Computed values

Zr3AlN [Cmcm] by DFT-r2SCAN -> compression modulus 146 GPa
monoclinic FeSb8(BF4)7F36 [Pm, No. 6] by r2SCAN+rVV10 -> theoretical density 3.67 g/cm³, E_hull (compound itself excluded from the hull) 79 meV per atom, atomization energy per atom 4.17 eV atom⁻¹
tetragonal V6ReFe [I4/mmm, No. 139], (104) slab by DFT-r2SCAN -> electron work function 4.05 eV
triclinic Li4Mg24Zn8Hf3O40 [P1, No. 1] by DFT-r2SCAN -> E_f -2.67 eV atom⁻¹